First-principles data

r2SCAN predicts that K2Na3Pb in R-3m, no. 166 has a K 3p electron count per atom (filled states) of 6.0, an occupied K 3p band centre relative to E_F of -15.92 eV, a Pb 6s electron count per atom (filled states) of 1.9, an occupied Pb 6s band centre relative to E_F of -8.12 eV, a Pb 6p electron count per atom (filled states) of 3.6 and an occupied Pb 6p band centre relative to E_F of -1.14 eV. r2SCAN gives CaY3Au4 in R-3m, no. 166 an Y 4d electron count per atom (filled states) of 2.2, an occupied Y 4d band centre relative to E_F of -2.55 eV, an Au 5d electron count per atom (filled states) of 9.6 and an occupied Au 5d band centre relative to E_F of -4.96 eV. r2SCAN predicts that YPdSi2 in Cmcm, no. 63 has an Y 4d electron count per atom (filled states) of 2.1, an occupied Y 4d band centre relative to E_F of -2.68 eV, a Pd 4d electron count per atom (filled states) of 9.2, an occupied Pd 4d band centre relative to E_F of -4.60 eV, a Si 3p electron count per atom (filled states) of 2.9 and an occupied Si 3p band centre relative to E_F of -3.76 eV. r2SCAN predicts that ThGa in Pnma, no. 62 has a Ga 4p electron count per atom (filled states) of 2.1 and an occupied Ga 4p band centre relative to E_F of -1.98 eV. r2SCAN predicts that Cr3B2 in P4/mbm, no. 127 has a Cr 3d electron count per atom (filled states) of 5.1, an occupied Cr 3d band centre relative to E_F of -2.84 eV, a B 2p electron count per atom (filled states) of 2.5 and an occupied B 2p band centre relative to E_F of -4.75 eV. r2SCAN predicts that YScPdCu in F-43m, no. 216 has an Y 4d electron count per atom (filled states) of 2.3, an occupied Y 4d band centre relative to E_F of -2.29 eV, a Sc 3d electron count per atom (filled states) of 1.7, an occupied Sc 3d band centre relative to E_F of -1.97 eV, a Pd 4d electron count per atom (filled states) of 9.3 and an occupied Pd 4d band centre relative to E_F of -3.57 eV. r2SCAN+rVV10 predicts that RbNaIn2I6 in R3, no. 146 has a Rb 4p electron count per atom (filled states) of 6.0, a barycentre of the filled part of the Rb 4p band referenced to the valence band edge E_v of -10.83 eV, an In 5s electron count per atom (filled states) of 1.5, a barycentre of the filled part of the In 5s band referenced to the valence band edge E_v of -4.05 eV, an In 5p electron count per atom (filled states) of 1.4 and an I 5p electron count per atom (filled states) of 5.4. r2SCAN gives Fr2Rh3O4 in Fmmm, no. 69 a Rh 4d electron count per atom (filled states) of 7.7, an occupied Rh 4d band centre relative to E_F of -2.96 eV, an O 2p electron count per atom (filled states) of 4.9 and an occupied O 2p band centre relative to E_F of -4.92 eV. r2SCAN gives MgNi2In in P63/mmc a Ni 3d electron count per atom (filled states) of 9.0, an occupied Ni 3d band centre relative to E_F of -1.58 eV, an In 5s electron count per atom (filled states) of 1.4, an occupied In 5s band centre relative to E_F of -6.21 eV, an In 5p electron count per atom (filled states) of 2.8 and an occupied In 5p band centre relative to E_F of -3.14 eV. r2SCAN gives Zn4Ga5Al2 in Immm, no. 71 an Al 3p electron count per atom (filled states) of 1.9 and an occupied Al 3p band centre relative to E_F of -4.59 eV. r2SCAN+U predicts that RbKCoO3 in P21/m, no. 11 has a Rb 4p electron count per atom (filled states) of 5.9, a barycentre of the filled part of the Rb 4p band referenced to the valence band edge E_v of -10.15 eV, a K 3p electron count per atom (filled states) of 5.9, a barycentre of the filled part of the K 3p band referenced to the valence band edge E_v of -12.87 eV, a Co 3d electron count per atom (filled states) of 6.9 and a barycentre of the filled part of the Co 3d band referenced to the valence band edge E_v of -4.04 eV. r2SCAN gives Sc2MnSi in Amm2, no. 38 a Sc 3d electron count per atom (filled states) of 1.9, an occupied Sc 3d band centre relative to E_F of -1.51 eV, a Mn 3d electron count per atom (filled states) of 5.6, an occupied Mn 3d band centre relative to E_F of -2.82 eV, a Si 3p electron count per atom (filled states) of 3.4 and an occupied Si 3p band centre relative to E_F of -2.65 eV. r2SCAN+rVV10 gives Tl2NpSnS4 in P2/m, no. 10 a Sn 5s electron count per atom (filled states) of 1.9, a barycentre of the filled part of the Sn 5s band referenced to the valence band edge E_v of -5.39 eV, a Sn 5p electron count per atom (filled states) of 1.6, a S 3p electron count per atom (filled states) of 4.5 and a barycentre of the filled part of the S 3p band referenced to the valence band edge E_v of -3.17 eV. r2SCAN predicts that AlNb3(PO4)6 in R3 has an Al 3p electron count per atom (filled states) of 0.8, a barycentre of the filled part of the Al 3p band referenced to the valence band edge E_v of -5.41 eV, a Nb 4d electron count per atom (filled states) of 2.5, a barycentre of the filled part of the Nb 4d band referenced to the valence band edge E_v of -4.71 eV, a P 3p electron count per atom (filled states) of 1.0 and a barycentre of the filled part of the P 3p band referenced to the valence band edge E_v of -5.29 eV. r2SCAN+rVV10 predicts that C22H20CoN6O10 in P-1, no. 2 has a N 2p electron count per atom (filled states) of 3.5, a barycentre of the filled part of the N 2p band referenced to the valence band edge E_v of -5.71 eV, a H 1s electron count per atom (filled states) of 0.6 and a barycentre of the filled part of the H 1s band referenced to the valence band edge E_v of -7.61 eV. r2SCAN predicts that Gd2VZnAs2O2 in P-4m2, no. 115 has a Gd 5d electron count per atom (filled states) of 1.4, an occupied Gd 5d band centre relative to E_F of -4.83 eV, a Gd 4f electron count per atom (filled states) of 7.1, an occupied Gd 4f band centre relative to E_F of -5.35 eV, a V 3d electron count per atom (filled states) of 4.0 and an occupied V 3d band centre relative to E_F of -1.76 eV. r2SCAN predicts that YIr3Si2 in Imma, no. 74 has an Y 4d electron count per atom (filled states) of 2.0, an occupied Y 4d band centre relative to E_F of -3.06 eV, an Ir 5d electron count per atom (filled states) of 8.1, an occupied Ir 5d band centre relative to E_F of -3.43 eV, a Si 3p electron count per atom (filled states) of 2.8 and an occupied Si 3p band centre relative to E_F of -5.01 eV. r2SCAN+rVV10 predicts that Th6IrCl15 in Im-3m, no. 229 has a Cl 3p electron count per atom (filled states) of 5.3 and a barycentre of the filled part of the Cl 3p band referenced to the valence band edge E_v of -5.15 eV. r2SCAN predicts that LaIrSi in P4/nmm has a La 5d electron count per atom (filled states) of 2.3, a barycentre of the filled part of the La 5d band referenced to the valence band edge E_v of -2.22 eV, a La 4f electron count per atom (filled states) of 0.2, a barycentre of the filled part of the La 4f band referenced to the valence band edge E_v of -2.17 eV, an Ir 5d electron count per atom (filled states) of 8.0 and a barycentre of the filled part of the Ir 5d band referenced to the valence band edge E_v of -3.74 eV. r2SCAN predicts that TlGdMo2O8 in P-3m1, no. 164 has a Tl 6s electron count per atom (filled states) of 1.9, a barycentre of the filled part of the Tl 6s band referenced to the valence band edge E_v of -1.96 eV, a Tl 6p electron count per atom (filled states) of 0.4, a barycentre of the filled part of the Tl 6p band referenced to the valence band edge E_v of -2.45 eV, a Gd 5d electron count per atom (filled states) of 1.1 and a barycentre of the filled part of the Gd 5d band referenced to the valence band edge E_v of -2.78 eV. r2SCAN+rVV10 gives Ag3NpCl8 in R-3m, no. 166 an Ag 4d electron count per atom (filled states) of 9.8, an occupied Ag 4d band centre relative to E_F of -2.40 eV, a Np 6d electron count per atom (filled states) of 2.1, a Np 5f electron count per atom (filled states) of 3.8, an occupied Np 5f band centre relative to E_F of -1.14 eV and a Cl 3p electron count per atom (filled states) of 5.4. r2SCAN+rVV10 predicts that C18H24Au2Cl2N8P2 in P-1, no. 2 has an Au 5d electron count per atom (filled states) of 9.6, a barycentre of the filled part of the Au 5d band referenced to the valence band edge E_v of -2.70 eV, a C 2p electron count per atom (filled states) of 2.9, a barycentre of the filled part of the C 2p band referenced to the valence band edge E_v of -4.96 eV, a P 3p electron count per atom (filled states) of 2.7 and a barycentre of the filled part of the P 3p band referenced to the valence band edge E_v of -4.94 eV. r2SCAN predicts that TiNb2Ga4 in I4/mmm, no. 139 has a Ti 3d electron count per atom (filled states) of 2.8, an occupied Ti 3d band centre relative to E_F of -1.35 eV, a Nb 4d electron count per atom (filled states) of 4.4, an occupied Nb 4d band centre relative to E_F of -2.41 eV, a Ga 4s electron count per atom (filled states) of 1.0 and an occupied Ga 4s band centre relative to E_F of -7.18 eV. r2SCAN predicts that FeCuGe in P4/nmm, no. 129 has a Ge 4p electron count per atom (filled states) of 3.2 and an occupied Ge 4p band centre relative to E_F of -3.73 eV.